Computed values

Crystal & Space group & System & Method & Remark & Result \\
\hline
BaB2S4 & R-3c & (10-14) surface, ending in S over Ba, from the bulk band edges & r2SCAN+rVV10 & - & ionization potential 6.26 eV \\
tetragonal Mg₂NiRh₅B₂ (110) surface & P4/mbm, #127 & terminated by a half-occupied layer of Ni, with MgRh₂ beneath & r2SCAN & - & outer atoms move out from slab middle (Ni) -0.06 Å \\
monoclinic tricalcium magnesium disilicate (100) surface & P2₁/c, #14 & terminated by O (out of CaO₂), with CaO (out of CaO₂) and Si beneath, from the bulk band edges & r2SCAN & - & ionization potential 7.60 eV \\
orthorhombic La(CN₂)F & Cmcm, #63 & hole self-trapping & r2SCAN & no self-trapped carrier was found & trapping energy 0.00 eV \\
Ti3Sn5S12 & Pm & (001) surface, ending in S over Sn, from the bulk band edges & r2SCAN+rVV10 & - & electron affinity 4.98 eV \\
rhombohedral K₃Ag₃As₂ & R3̄m, #166 & silver-site strontium (SrAg) & r2SCAN+rVV10 with HSE06 band edges & - & unpaired electrons (charge +1) 0.00; unpaired electrons (charge 0) 1 \\
ZrSb & P213 & (110) surface, ending in Sb over ZrSb & r2SCAN & - & work function 4.49 eV \\
orthorhombic Ba₂SrAs₄ (101) surface & Fdd2, #43 & As-terminated, with As and 2 Ba beneath, from the bulk band edges & r2SCAN+rVV10 & - & ionization potential 3.46 eV \\